Computed values

DFT-r2SCAN predicts that the F-43m phase of GaSb with Mg-for-Ga substitution at 6.25% of the Ga positions (doping level 1.1×10²¹ cm⁻³) (periodically repeated neutral impurity, at the pure host's r2SCAN+rVV10 lattice constants, SOC not included) (remark: the same calculation in HSE06 missed its lab check) has a doping-induced increase in optical bandgap of 0.753 eV, a m*_h,opt of 0.370 m_0 and a bare plasma energy of 2.02 eV. DFT-r2SCAN predicts that InSb (F-43m) with Be on 1.56% of the In sites (2.3×10²⁰ cm⁻³) (periodic array of neutral dopants, at the undoped r2SCAN+rVV10 lattice, no spin-orbit coupling) (remark: the same calculation in HSE06 missed its lab check) has a Burstein–Moss shift ΔE_BM (undoped host, rigid bands, same hole concentration) of 0.257 eV, an optical effective mass of the undoped host at the same hole concentration in the rigid-band approximation of 0.364 m_0 and an unscreened intraband plasma energy ħω_p of the dopant-free host with the Fermi level rigidly shifted to the same hole density of 0.924 eV. TASK on r2SCAN geometries predicts that crystalline InGaZnO₄ (R3m) containing 4.9×10²⁰ cm⁻³ of substitutional Sb on 4% of the Zn positions (crystal with separate Ga and Zn layers, neutral dopants in a periodic supercell, undoped r2SCAN lattice parameters, C_s site symmetry, without SOC) (remark: the same calculation in HSE06 missed its lab check) has a Moss–Burstein shift from rigid-band filling of the pure host to the same electron concentration of 0.721 eV, an optical effective mass of the undoped host in the rigid-band approximation at the same electron concentration of 0.369 m_0 and an unscreened plasma energy of the undoped host in the rigid-band approximation at the same electron concentration of 1.35 eV. DFT-r2SCAN predicts that Sb-substituted CdTe (F-43m, 6.25% Sb occupancy on the Te site, 9.0×10²⁰ cm⁻³) (periodically repeated neutral impurity, at the pure host's r2SCAN+rVV10 lattice constants, SOC not included) (remark: the same calculation in HSE06 missed its lab check) has a Burstein–Moss shift ΔE_BM (undoped host, rigid bands, same hole concentration) of 0.386 eV, an optical effective mass of the undoped host at the same hole concentration in the rigid-band approximation of 0.637 m_0 and an unscreened intraband plasma energy ħω_p of the dopant-free host with the Fermi level rigidly shifted to the same hole density of 1.40 eV. HSE06 on r2SCAN geometries gives In2O3 (Ia-3) with Nb on 3.12% of the In sites (9.5×10²⁰ cm⁻³) (periodic array of neutral dopants, site beside 6 O, at the undoped r2SCAN lattice, site symmetry 2, no spin-orbit coupling) (remark: this method missed its lab check; another form is close in energy, and other methods may prefer it) a Moss–Burstein shift from rigid-band filling of the pure host to the same electron concentration of 1.735 eV, an optical effective mass of the undoped host in the rigid-band approximation at the same electron concentration of 0.440 m_0 and an unscreened plasma energy of the undoped host in the rigid-band approximation at the same electron concentration of 2.45 eV. HSE06 on r2SCAN geometries predicts that GaAlAs2 (P-4m2) with Te on 6.25% of the As sites (1.4×10²¹ cm⁻³) (ordered alloy, periodic array of neutral dopants, at the undoped r2SCAN lattice, no spin-orbit coupling) (remark: this method missed its lab check) has a Moss–Burstein shift from rigid-band filling of the pure host to the same electron concentration of 0.486 eV, an optical effective mass of the undoped host in the rigid-band approximation at the same electron concentration of 0.356 m_0 and an unscreened plasma energy of the undoped host in the rigid-band approximation at the same electron concentration of 2.30 eV. LAK on r2SCAN geometries predicts that Se-substituted InSb (F-43m, 3.12% Se occupancy on the Sb site, 4.5×10²⁰ cm⁻³) (periodically repeated neutral impurity, at the pure host's r2SCAN+rVV10 lattice constants, SOC not included) (remark: the same calculation in HSE06 missed its lab check; the sampled k-points may miss some valleys) has an absorption-edge blueshift for the pristine host with as many added electrons and a uniform compensating background of 0.930 eV, a m*_e,opt of the undoped host at matched carrier density with jellium compensation of 0.185 m_0 and an unscreened plasma energy ħω_p of the undoped host at the same electron density in jellium of 1.83 eV.